Computed values

We ran PBE on the potassium cobalt palladium fluoride K2CoPdF6 in P21/m, monoclinic and found that its crystallographic density Dx is 3.96 g/cm³, its E_compound − E_competing phases is 58 meV atom⁻¹ and its cohesive energy (E_coh) is 3.77 eV/atom.
When antiperovskite Mn3RhN in Pm-3m, cubic is calculated with r2SCAN, the crystallographic density Dx is 7.73 g/cm³, the cohesive energy (E_coh) is 4.50 eV/atom and the D(EF) is 0.393 per eV per atom.
We ran r2SCAN+D4 on (C4N2Cl4)(Cl2)2 in P-1 and found that its crystallographic density Dx is 2.02 g/cm³.
When MoCl2 in C2/m is calculated with r2SCAN+U+rVV10, the crystallographic density Dx is 3.83 g/cm³ and the E_compound − E_competing phases is 140 meV atom⁻¹. In the lab, MoCl2 (Cmce) shows a density of 3.71 g/cm³ (298 K).
When the calcium chromium tungsten oxide Ca2CrWO6 in C2/m, monoclinic is calculated with r2SCAN, the crystallographic density Dx is 6.04 g/cm³, the E_compound − E_competing phases is 44 meV atom⁻¹, the cohesive energy (E_coh) is 6.05 eV/atom and the D(EF) is 0.22 per eV per atom.
We ran r2SCAN on the strontium zinc germanide Sr3Zn2Ge2 in Immm, orthorhombic and found that its crystallographic density Dx is 4.55 g/cm³, its cohesive energy (E_coh) is 2.76 eV/atom and its D(EF) is 0.42 per eV per atom.
When Mg3ZnO3F2 in P3m1, trigonal is calculated with r2SCAN+rVV10, the crystallographic density Dx is 4.11 g/cm³, the E_compound − E_competing phases is 67 meV atom⁻¹ and the cohesive energy (E_coh) is 4.88 eV/atom.
When Lu2Cr2O7 in C2/m is calculated with r2SCAN+U, the crystallographic density Dx is 6.28 g/cm³ and the E_compound − E_competing phases is 79 meV atom⁻¹.
When the lanthanum iron arsenide La8Fe2As9 in C2/m, monoclinic is calculated with r2SCAN, the crystallographic density Dx is 6.06 g/cm³, the E_compound − E_competing phases is 41 meV atom⁻¹, the cohesive energy (E_coh) is 5.02 eV/atom and the D(EF) is 0.20 per eV per atom.
We ran PBE on CsFeSiO4 in F-43m, cubic and found that its crystallographic density Dx is 3.49 g/cm³, its E_compound − E_competing phases is 15 meV atom⁻¹ and its cohesive energy (E_coh) is 5.31 eV/atom.
When LiSc2HfC2 in P63/mmc is calculated with r2SCAN, the crystallographic density Dx is 4.76 g/cm³, the E_compound − E_competing phases is 34 meV atom⁻¹, the cohesive energy (E_coh) is 5.82 eV/atom and the D(EF) is 0.39 per eV per atom.
When the zirconium nickel boride ZrNi3B2 in P6/mmm, hexagonal is calculated with r2SCAN, the crystallographic density Dx is 7.63 g/cm³, the cohesive energy (E_coh) is 5.81 eV/atom and the D(EF) is 0.659 per eV per atom.
When the indium osmium oxide InOsO4 in P21/c, monoclinic is calculated with r2SCAN, the crystallographic density Dx is 8.64 g/cm³, the E_compound − E_competing phases is 1 meV atom⁻¹ and the cohesive energy (E_coh) is 5.05 eV/atom.
When the copper cobalt fluoride CuCoF6 in C2/m, monoclinic is calculated with r2SCAN+U, the crystallographic density Dx is 4.05 g/cm³ and the E_compound − E_competing phases is 13 meV atom⁻¹.
When NbSCl in P21/m, monoclinic is calculated with r2SCAN, the crystallographic density Dx is 4.10 g/cm³, the E_compound − E_competing phases is 69 meV atom⁻¹, the cohesive energy (E_coh) is 4.95 eV/atom and the D(EF) is 0.37 per eV per atom.
We ran r2SCAN on the cerium ruthenium germanide Ce2Ru5Ge4 in Fmmm, orthorhombic and found that its crystallographic density Dx is 8.88 g/cm³, its E_compound − E_competing phases is 138 meV atom⁻¹, its cohesive energy (E_coh) is 5.51 eV/atom and its D(EF) is 0.72 per eV per atom.